DFT results

tetragonal IrPd in P4/mmm
functional: r2SCAN
resistivity times mean free path, ρλ (along c): 4.840 10⁻¹⁶ Ω m²